| formula | symmetry | case | experimental value | theory | result |
|---|---|---|---|---|---|
| copper disulfide | P-42_1m, No. 113 | - | - | r2SCAN+rVV10 | net magnetic moment 0.00 μB per atom |
| U3Si5B7 | Pm, No. 6 | - | - | r2SCAN | density 7.87 g/cm³; energy above competing phases 189 meV/atom; cohesive energy 5.78 eV/atom; states at Fermi level 0.42 per eV per atom |
| PbBa2TeO6 | R-3, No. 148 | - | - | PBEsol | volume 16.0 Å³ per atom |
| CsCl-type TlLi | - | - | - | r2SCAN | density 8.57 g/cm³; energy above competing phases -27 meV/atom; cohesive energy 2.08 eV/atom; states at Fermi level 0.33 per eV per atom |
| CaScNi3Si4 | Cmcm | - | - | r2SCAN | net magnetic moment 0.00 μB per atom |
| zinc-blende cadmium(II) sulfide | F-43m, No. 216 | - | electronic permittivity 5.27 (zincblende) | r2SCAN | electronic permittivity by r2SCAN 5.50 |
| Hg2MgBaO4 | I4/mcm, No. 140 | - | - | HSE06 | theoretical band gap 3.45 eV |
| NiTa2 | I4/mmm, No. 139 | spin polarization neglected | - | PBE | formation energy -0.11 eV per atom |